DFT results

monoclinic Ta5Nb5Mo2 (space group C2/m, No. 12), (311) face by DFT (r2SCAN) -> surface energy σ 2.48 J/m²